First-principles data

crystal, symmetry, system, theory, remark, result
low quartz (SiO2), -, "P-vacancy pair (PSi–VSi), charge -3, C1 symmetry, local vibrational mode: the 2nd highest of 2 found about its light atoms, mainly a stretch of O-P, in a phonon gap", r²SCAN, "its lab check passed, but had no case like this; further local modes may be missing", ¹⁶O → ¹⁸O isotope shift of the harmonic frequency for an O atom 1.59 Å from the defect P atom -34.3 cm⁻¹
4H-SiC, P63mc, "C-H pair (C_i–H_i), 4H polytype, charge 0, Cs symmetry, local vibrational mode: the 6th highest of 7", r²SCAN, may lie within the host's longitudinal optical band, ¹²C→¹³C isotope shift of the harmonic frequency for the defect's C atom -19.9 cm⁻¹
zinc-blende SiGe, F-43m, "H-O pair (H_i–O_i), an ordered alloy, charge +1, C1 symmetry, local vibrational mode: the highest of 5 found about its light atoms, mainly a stretch of O-H", r²SCAN, further local modes may be missing, Δω_harm (H→D at the defect) -928.4 cm⁻¹; harmonic H/D frequency ratio with the defect's H replaced by D 1.373; harmonic ¹⁶O → ¹⁸O isotope shift for the defect O atom -11.3 cm⁻¹
GaN, -, "B-H pair (B_Ga–H_i), charge +1, Cs symmetry, local vibrational mode: the 11th highest of 13, in a phonon gap", r²SCAN, "its lab check passed, but had no case like this", harmonic vibrational frequency shift on substituting ¹⁰B for the defect's ¹¹B 3.6 cm⁻¹
monoclinic HfO2, P21/c, "Ta-H pair (Ta_Hf–H_i), charge 0, C1 symmetry, local vibrational mode: the highest of 3, mainly a stretch of Ta-H", r²SCAN, -, Δω_harm (H→D at the defect) -560.0 cm⁻¹; harmonic H/D frequency ratio with the defect's H replaced by D 1.407
diamond cubic Si, Fd-3m, "interstitial N next to interstitial O, charge -1, Cs symmetry, local vibrational mode: the 4th highest of 5", r²SCAN, -, harmonic ¹⁶O → ¹⁸O isotope shift for the defect O atom -6.2 cm⁻¹
sapphire (Al2O3), -, "C on the O site (CO), charge +3, C1 symmetry, local vibrational mode: the 2nd highest of 2, an asymmetric O-C-O stretch", r²SCAN, "its lab check passed, but had no case like this; may lie within the host's longitudinal optical band", ¹²C→¹³C isotope shift of the harmonic frequency for the defect's C atom -16.5 cm⁻¹; ¹⁶O → ¹⁸O isotope shift of the harmonic frequency for an O atom 1.45 Å from the defect C atom -10.0 cm⁻¹
beta-Si3N4, -, "Hf-Si pair (HfSi–SiN), charge +3, Cs symmetry, local vibrational mode: the highest of 3 found about its light atoms, mainly a stretch of N-Si", r²SCAN, further local modes may be missing; may lie within the host's longitudinal optical band, ²⁸Si→³⁰Si isotope shift of the harmonic frequency for the defect's Si atom -4.5 cm⁻¹
monoclinic InGaZnO4, P2/m, "Al-O pair (Al_Zn–O_i), Ga and Zn ordered in rows, charge -1, C1 symmetry, local vibrational mode: the 3rd highest of 5 found about its light atoms, mostly of atoms other than the defect's O and Al", r²SCAN, "its lab check passed, but had no case like this; further local modes may be missing", harmonic ¹⁶O → ¹⁸O isotope shift for the defect O atom -1.4 cm⁻¹
cubic diamond (C), -, "H-H pair (H_i–H_i), charge 0, C3v symmetry, local vibrational mode: the highest of 3, shared by the defect's H and H", r²SCAN, -, isotope shift of the harmonic frequency on replacing both H atoms of the defect with D -1043.7 cm⁻¹; harmonic H/D frequency ratio with both H atoms of the defect replaced by D 1.375; ¹²C→¹³C isotope shift of the harmonic frequency for one C atom 1.02 Å from the defect's H -5.9 cm⁻¹